DFT results

We ran GGA-PBEsol on Ga2SSe2 (Cc, monoclinic) (remark: doubtful) and found that its ⟨d_NN⟩ is 2.305 Å.
When Pb3Te2Br2 (C2/m, monoclinic) (ε_biax = +1.5% in the (001) plane, all other strains zero) is calculated with r²SCAN, the ⟨d_NN⟩ is 3.083 Å, the shortest Pb–X distance (X in the first shell) is 3.058 Å and the maximum first-shell Pb–neighbour separation r_max is 3.365 Å.
When Zr3Pd5 (P4/mmm, tetragonal) (+2.25% [110] uniaxial strain, lateral dimensions fixed) is calculated with r²SCAN, the ⟨d_NN⟩ is 2.794 Å, the shortest Pd–X distance (X in the first shell) is 2.754 Å and the maximum first-shell Pd–neighbour separation r_max is 2.997 Å.
We ran r2SCAN+D3(BJ) on ordered SnS0.25Se1.5Te0.25 (P3m1, trigonal) (+4.5% [11-20] uniaxial strain, lateral dimensions fixed) and found that its ⟨d_NN⟩ is 2.703 Å, its shortest S–X distance (X in the first shell) is 2.600 Å and its maximum first-shell S–neighbour separation r_max is 2.684 Å.
We ran r²SCAN on Mg2PdO3 (Immm, orthorhombic) (in the Mg2NiO3 lattice) and found that its ⟨d_NN⟩ is 2.021 Å and its average nearest-neighbor distance at the 6-coordinate Pd site is 2.170 Å.
We ran r²SCAN on zinc-blende GaSb (F-43m, cubic) (ε_biax = -2.4% in the (001) plane, all other strains zero) and found that its ⟨d_NN⟩ is 2.613 Å, its shortest Ga–X distance (X in the first shell) is 2.613 Å and its maximum first-shell Ga–neighbour separation r_max is 2.613 Å.
We ran HSE on SrBi2SnO6 (R3) (-2.4% biaxial strain in the (10-10) plane, other dimensions held) and found that its ⟨d_NN⟩ is 2.142 Å, its shortest Bi–X distance (X in the first shell) is 2.207 Å and its maximum first-shell Bi–neighbour separation r_max is 2.590 Å.
When PdGe3P4 (I-42m, tetragonal) (in the PdSi3P4 lattice) is calculated with r²SCAN, the ⟨d_NN⟩ is 2.263 Å and the average nearest-neighbor distance at the 4-coordinate Ge site is 2.289 Å.
We ran r2SCAN+rVV10 on SiSb4Se7 (P-3m1, trigonal) (in the SiBi4Se7 lattice) and found that its ⟨d_NN⟩ is 2.824 Å and its average nearest-neighbor distance at the 6-coordinate Sb site is 2.918 Å.
We ran r²SCAN on β-Ga2Se3 (Cc) (+1.8% shear strain between [100] and [010]) and found that its ⟨d_NN⟩ is 2.385 Å, its shortest Ga–X distance (X in the first shell) is 2.336 Å and its maximum first-shell Ga–neighbour separation r_max is 2.471 Å.
We ran GGA-PBEsol on Sn4SSe2Te (P4/mmm) (on the lattice of Pb4SSe2Te) and found that its ⟨d_NN⟩ is 2.981 Å and its average nearest-neighbor distance at the 6-coordinate Sn site is 3.076 Å.
When ordered Sn0.25Si0.75S2 (C2, monoclinic) (in the SnSi3Se8 lattice) is calculated with HSE, the ⟨d_NN⟩ is 2.175 Å and the average nearest-neighbor distance at the 2-coordinate S site is 2.229 Å.